First-principles data

Within PBEsol, a (130) slab of Nb2AuN (Cmcm, no. 63) is found to have a γ_surf of 2.12 J m-2.

Sr2AgAlAs2Se (P2/m) was studied in HSE06, where its magnetization M equals 0.00 Bohr magnetons per atom.

Within r²SCAN+rVV10, a (001) slab of ordered OsTe1.5Se0.5 (P21, no. 4) is found to have a γ_surf of 1.25 J m-2.

Within r²SCAN, 2H-tungsten sulfide selenide is found to have a mass density of 8.05 g/cm³, a signed distance to the hull of all other phases (positive above) of 8 meV per atom and an energy of cohesion of 5.23 eV atom⁻¹.

Within r²SCAN, BaInI3 (Pnma, no. 62) is found to have a formation enthalpy of -1.43 eV atom⁻¹.

TaW2Au (P4/nmm) was studied in r²SCAN, where its compression modulus equals 260 GPa.

Within r²SCAN, Si4O7 (C2/c, no. 15) is found to have a shear modulus of 75 GPa and an E-modulus of 186 GPa.

Within r²SCAN+rVV10, a (001) slab of Cs2AuH2 (I4/mmm, no. 139) is found to have a vacuum work function of 1.80 eV.